Computed values

Ba2 Sn1 Te3 (space group C2/c), +0.75% biaxial strain in the (001) plane / GGA-PBEsol (remark: doubtful) / hole mass (harmonic mean over directions) 1.054 m_e
Al8 Cu3 Ti1 (space group C222), at 12 GPa / r²SCAN / density of states within about 0.4 eV of the Fermi level 0.344 states/eV per atom
F6 Nb1 Pb1 (space group Fm-3m) / MS1 / energy of formation -2.65 eV/atom
K2SCl4Br2 (space group I4/mmm) / DD-RSH-CAM / computed smallest direct gap 3.848 eV
Au4Sc4TeSe7 (space group Pm) / DFT-LDA / computed smallest direct gap 1.022 eV
Cu4 Ni3 Ru1 (space group P-4m2) / HSE (remark: doubtful: it includes the strain energy of another functional's geometry) / energy of formation 0.14 eV/atom
TaNb (space group P4/mmm) / GGA-PBEsol / density of states within about 0.4 eV of the Fermi level 1.385 states/eV per atom / energy relative to the Fd-3m order -1.901 meV/atom
Ag3 Al1 Ga2 S6 (space group P31c), +0.8% uniaxial strain along [11-20] / GGA-PBEsol / volume 18.2 Å³/atom
C3H9ClSn (space group P2_1/m), at 2 GPa / PET-MAD-S 1.6+D3(BJ) (machine-learned potential) / volume 10.1 Å³/atom
S5 Sn1 Zn4 (space group R-3m) / GGA-PBEsol / density of states within about 0.2 eV of the Fermi level 0.129 states/eV per atom
NiSi (space group Pmmn), +3.38% shear strain between [001] and [010] / GGA-PBEsol / reflectance at 589 nm 52.51 % / refractive index at 589 nm 3.415 / extinction coefficient at 589 nm 3.045 / refractive index at 193 nm 1.748 / extinction coefficient at 193 nm 2.743; vs expt.: NiSi (Pnma): refractive index = 1.541 (at 1549.8 nm, polycrystalline film)
B4 Co1 Mn1 Ni2 (space group Pm) / GGA-PBEsol / mean distance from the Mn site to its 7 nearest neighbours 2.113 Å